r²SCAN+rVV10 gives Co_5/O-TiN(111) (full O layer on the next N sites) (lowest form found, unreacted with the surface) (remark: this method missed its lab check; rests on an intact structure that is metastable against reacting with the surface; an idealized termination) an energy required to break up into separate 3- and 2-atom clusters on the surface of 1.44 eV.

rev-vdW-DF2 predicts that ruthenium cluster (5 atoms) on SiO₂ (α-cristobalite, (101) surface, 4.9 NH₂ per nm²) (lowest form found, unreacted with the surface) (remark: the same calculation in r2SCAN+rVV10 missed its lab check; may include a change of the surface itself; rests on an intact structure that is metastable against reacting with the surface; the surface is metastable, as it has a lower form) has an energy required to break up into separate 3- and 2-atom clusters on the surface of 4.59 eV.